rhombohedral Mg<sub>7</sub>Se<sub>3</sub>Te<sub>4</sub> (R3m) was studied in r2SCAN meta-GGA, where its orientationally averaged effective hole mass (harmonic average) equals 0.606 m0.

Within r2SCAN+D3(BJ)-ATM, Mg3CdO4 (Cmmm) (remark: doubtful) is found to have an orientationally averaged effective hole mass (harmonic average) of 1.367 m0.

Within DFT-LDA, trigonal PtHf<sub>2</sub>S<sub>4</sub>Se<sub>2</sub> (P3m1) is found to have an orientationally averaged effective hole mass (harmonic average) of 1.162 m0.

rhombohedral WSnCu<sub>6</sub>SeS<sub>7</sub> (R3m) was studied in GGA-PBEsol, where its orientationally averaged effective hole mass (harmonic average) equals 0.296 m0, its shear modulus (VRH average) equals 24.00 GPa, its E<sub>Hill</sub> equals 64.02 GPa, its highest zone-center phonon frequency of the computed cell equals 435.4 cm^-1, its mixing energy relative to Cu<sub>6</sub>SnWSe<sub>8</sub> and Cu<sub>6</sub>SnWS<sub>8</sub> in the F-43m structure equals 0.780 meV per atom and its Poisson's ratio ν<sub>H</sub> in the Hill approximation equals 0.334.

rhombohedral Zn<sub>3</sub>CdO<sub>4</sub> (R-3m) was studied in GGA-PBEsol (remark: doubtful), where its orientationally averaged effective hole mass (harmonic average) equals 0.745 m0.

Sc7AlN8 (Cmmm) was studied in r2SCAN meta-GGA, where its orientationally averaged effective hole mass (harmonic average) equals 0.360 m0.

tetragonal HfRbCsCl<sub>4</sub>Br<sub>2</sub> (I-4m2) was studied in GGA-PBEsol (remark: doubtful), where its orientationally averaged effective hole mass (harmonic average) equals 1.358 m0.

Within SOGGA, monoclinic In<sub>2</sub>RbCsO<sub>2</sub> (Cm) is found to have an orientationally averaged effective hole mass (harmonic average) of 1.041 m0.

tetragonal Li<sub>2</sub>NaRbSe<sub>2</sub> (P4mm) was studied in r2SCAN meta-GGA (remark: doubtful), where its orientationally averaged effective hole mass (harmonic average) equals 0.985 m0.

cubic Li<sub>6</sub>PO<sub>5</sub>I (F-43m) was studied in r2SCAN meta-GGA (remark: doubtful), where its orientationally averaged effective hole mass (harmonic average) equals 3.648 m0.

orthorhombic ZnAg<sub>2</sub>SiS<sub>2</sub>Se<sub>2</sub> (Fmm2) was studied in r2SCAN meta-GGA, where its orientationally averaged effective hole mass (harmonic average) equals 0.720 m0 and its highest zone-center phonon frequency of the computed cell equals 468.0 cm^-1.

orthorhombic GaIn<sub>5</sub>As<sub>4</sub>Sb<sub>2</sub> (C222) was studied in HSE06 hybrid DFT (remark: doubtful: the gap is so narrow that the bands may be inverted), where its orientationally averaged effective hole mass (harmonic average) equals 0.045 m0.

trigonal In<sub>3</sub>AlO<sub>4</sub>F<sub>4</sub> (P3m1) was studied in GGA-PBEsol (remark: doubtful), where its orientationally averaged effective hole mass (harmonic average) equals 3.683 m0.

cubic Ca<sub>6</sub>GeO<sub>8</sub> (Fm-3m) was studied in r2SCAN meta-GGA, where its orientationally averaged effective hole mass (harmonic average) equals 1.482 m0.

Within WC, rhombohedral BaGeTe2 (R-3m) is found to have an orientationally averaged effective hole mass (harmonic average) of 0.430 m0.

monoclinic Tl<sub>3</sub>KF<sub>4</sub> (Pm) was studied in r2SCAN meta-GGA (remark: doubtful), where its orientationally averaged effective hole mass (harmonic average) equals 1.826 m0.